Computed values

Calculations on the ring opening of adsorbed cyclo[BBB] to adsorbed BBB on Ru(0001) with harmonic transition-state theory on rev-vdW-DF2 (remark: this method missed its lab check on barriers) yield a decadic logarithm of the forward rate coefficient in s⁻¹ at 200 °C of 11.8, a decadic logarithm of the forward rate coefficient in s⁻¹ at 300 °C of 12.0, a decadic logarithm of the forward rate coefficient in s⁻¹ at 400 °C of 12.2 and a log10 kb(300 °C) in s⁻¹, backward reaction of 4.5.

With vdW-DF2, we obtain for TaF5 on an initially clean (110) surface of NiAl (intact molecule, surface coverage 1.08 nm^-2) a shortest Ta_ads–Ni_surf bond distance of 2.56 Å.

Calculations on the reaction BuSH → SBu* + H* (by S-H scission; BuSH = butanethiol) on clean (111) facet of Rh (supercell area of 0.99 nm²) with rev-vdW-DF2//r²SCAN+rVV10 (remark: not checked against measurements; its electronic state is in doubt; r2SCAN+rVV10's magnetism here may be an artefact) yield a reaction energy from the separated reactants to the adsorbed products, with the surface annealed of -2.73 eV.

Calculations on an O atom (bonded to 1 In and 3 Zn; 2.82 Å from the defect) at an O vacancy (charge 0; the missing O was bonded to 2 In and 2 Zn; nearest metals In at 1.7 Å, Zn at 2.3 Å, In at 2.5 Å, Zn at 2.6 Å and Zn at 3.1 Å) in amorphous ternary oxide containing indium and zinc in a mole ratio of 1 to 3 with r2SCAN meta-GGA (remark: not checked against measurements; a learned potential made the glass; it may ionize in a larger cell; includes a lasting rearrangement of the glass; with the core hole its sign may differ) yield an initial-state O 1s core-level binding energy shift relative to the O average in the defect-free film of -0.01 eV and an O 1s BE shift (initial state only, same atom, defective minus pristine) of -0.18 eV.

Calculations on O_As in AsGa (neutral, off-center O, 1 unpaired electron, defect concentration 1×10²⁰ cm⁻³) with PBEsol (partly with r²SCAN force constants) + T-matrix and Boltzmann transport (remark: the same calculation in r2SCAN missed its lab check; leaves out scattering by the defect's spin or reorientation; rough, as it relaxed to another structure than r2SCAN's; that move may be an artifact of one k-point) yield a thermal conductivity (lattice part, 200 K) of 33.3 W/mK, a thermal conductivity (lattice part, 400 K) of 18.4 W/mK and a thermal conductivity (lattice part, 600 K) of 12.6 W/mK.

With ωB97M-V//PBE0-D3(BJ), we obtain for the gas-phase reaction TiCl4 + NH3 → TiCl3(NH2) + HCl (remark: not checked against measurements) a ΔH_rxn at 298 K of 55.8 kJ mol⁻¹, a reaction Gibbs energy, ΔrG, at T = 298 K and p = 1 bar of 48 kJ mol⁻¹, a reaction Gibbs energy, ΔrG, at T = 500 K and p = 1 bar of 42 kJ mol⁻¹ and a reaction Gibbs energy, ΔrG, at T = 700 K and p = 1 bar of 35 kJ mol⁻¹.

With ωB97M-V/SMD//B3LYP-D4, we obtain for the splitting of the silicon model compound Si(OH)3-SiH3 at the Si-Si bond by the OH⁻ anion in water (no further explicit waters, etchant at 1 mol/L, associative path) (remark: this method missed its lab check; the change with temperature is unreliable; with so few waters the separated reactants lie too high, so the etchant seems too reactive) a Gibbs free energy of activation ΔG‡ at 80 °C for the greatest climb from the reactants or any previously reached minimum of 53.9 kJ mol⁻¹ and a common logarithm of the transition-state theory (TST) rate per bond per second in 1 molar etchant at 80 °C of 4.9.

Calculations on an O atom (bonded to 1 In, 1 Ga and 2 Zn; 2.75 Å from the defect) at interstitial H (charge +1; as a hydroxyl; nearest metals In at 2.3 Å, In at 2.5 Å, In at 2.6 Å, Ga at 2.6 Å and In at 3.2 Å) in a-In–Ga–Zn–O with cation ratio In:Ga:Zn = 5:1:3 with r2SCAN meta-GGA (remark: not checked against measurements; a learned potential made the glass; without the cell's charged background, about 0.2 eV higher per unit of positive charge; with the core hole its sign may differ) yield an initial-state O 1s core-level binding energy shift relative to the O average in the defect-free film of 0.32 eV and an O 1s BE shift (initial state only, same atom, defective minus pristine) of 0.06 eV.

With binary-encounter-Bethe (BEB) theory on Hartree-Fock orbitals with an ωB97M-V threshold, we obtain for gaseous MoCp2(NH2)2 (name: diamidobis(cyclopentadienyl)molybdenum) (remark: not checked against measurements; Hartree-Fock's electronic state may differ from DFT's) a k_ion (Maxwellian electrons, kBT = 2 eV) of 2.3e-15 m³/s, a k_ion (Maxwellian electrons, kBT = 3 eV) of 1.2e-14 m³/s, a k_ion (Maxwellian electrons, kBT = 5 eV) of 5.8e-14 m³/s and a k_ion (Maxwellian electrons, kBT = 10 eV) of 2.5e-13 m³/s.

With r²SCAN+rVV10, we obtain for the reaction SiHCl3(g) → SiHCl2* + Cl* (dissociative adsorption) at the two atoms of one dimer (bare Si and bare Si) on otherwise H-covered Si0.75Ge0.25(001)-2×1, strained to the lattice of Si (−1.0%) (2.36 nm² cell) (remark: not checked against measurements; one random arrangement of the alloy) an E_ads of the unreacted molecule (negative = bound) of -0.34 eV and an energy of reaction, from isolated reactants to product of -2.39 eV.

With rev-vdW-DF2, we obtain for adsorbed Si3H8 + adsorbed Br → adsorbed SiH3SiH2SiH2 + adsorbed HBr on Si-terminated tetragonal MoSi2(112) (remark: not checked against measurements) a surface reaction energy ΔE, each adsorbate in its own cell of 0.63 eV.

With r²SCAN+rVV10//rev-vdW-DF2, we obtain for Mo(NH2)I_ads + H_ads → Mo(NH2)_ads + HI_ads on Mo2N(001) (β phase, Mo/N-terminated) (remark: this method puts whole depositions too far uphill; the program warned about an electronic state) a surface reaction energy ΔE, each adsorbate in its own cell of 2.63 eV.

With r2SCAN meta-GGA, we obtain for a Zn atom (bonded to 3 O; to 4 O without the defect; 2.43 Å from the defect) at an O vacancy holding one H (charge -1; as H on metal; the missing O was bonded to 1 In, 1 Ga and 2 Zn; nearest metals Zn at 1.9 Å, Ga at 1.9 Å, Zn at 2.4 Å, In at 3.2 Å and Ga at 3.4 Å) in a-In–Ga–Zn–O with cation ratio In:Ga:Zn = 3:1:2 (remark: such values missed their lab check; a learned potential made the glass; it may ionize in a larger cell; metals trap two of the electrons, and in HSE06 such forms are almost never as stable as charge +1) a ⁶⁷Zn quadrupole coupling C_Q (eQV_zz/h) of 50.0 MHz and an electric-field-gradient (EFG) asymmetry η of 0.32.

Calculations on Mo(CO)3* dissociation into Mo(CO)2* and CO* on Mo(111) with optB88-vdW//rev-vdW-DF2 (remark: this method puts whole depositions too far uphill) yield a surface reaction energy ΔE, each adsorbate in its own cell of 0.08 eV.

With transition-state theory on optB88-vdW//r²SCAN+rVV10, we obtain for the reaction Mo(cht)(CO)2* + H2 → MoH(CO)2(cht·H)* on amorphous Si3N4 surface with NH2 and NH densities of 4.3 and 4.3 nm⁻², respectively, bearing Mo(cht)(CO)2* formed from Mo(cht)(CO)3 by CO elimination (1.16 nm² slab cell, gas phase at 10 Pa) (remark: not checked against measurements; a lower path may exist; its edge-sharing tetrahedra may be unusually reactive; one patch of a glass that a learned potential made; the slab has a lower form) a decadic logarithm of the rate coefficient in s⁻¹ for reaction out of the adsorbed state at 250 °C of -0.7.

With ωB97M-V//ωB97X-D3(BJ), we obtain for the gas-phase ion-pair formation e⁻ + BCl3(NHMe2) → BCl3⁻ + HNMe2⁺ + e⁻ (remark: not checked against measurements) a thermochemical threshold Eth(0 K) of 9.15 eV.